r²SCAN run on amorphous InGaZnO4 (cooled at 270 K/ps), O atom (neighbours Zn at 1.91 Å (which has 4 O), In at 2.11 Å (5 O), In at 2.15 Å (3 O); 3.48 Å from the defect) at an O vacancy holding one H (charge -1; as H on metal; the missing O was bonded to 2 In and 1 Ga; nearest metals Zn at 1.7 Å, In at 2.0 Å, In at 2.5 Å, Zn at 3.0 Å and Ga at 3.5 Å) (remark: not checked against measurements; a learned potential made the glass; it may ionize in a larger cell; metals trap two of the electrons, and in HSE06 such forms are almost never as stable as charge +1; without the cell's charged background, about 0.2 eV higher per unit of positive charge; with the core hole its sign may differ) finished: initial-state O 1s core-level binding energy shift relative to the O average in the defect-free film = -0.95 eV, defect-induced initial-state shift in the O 1s binding energy of the same atom = -1.38 eV